At the DFT-PBEsol level, ScTiCu₄Ga₂ (P4/mmm) shows a reflectance (589 nm) of 61.58 %, a n(589 nm) of 2.466, an extinction coefficient k at 589 nm of 3.696, a n(193 nm) of 1.003 and an extinction coefficient k at 193 nm of 2.499.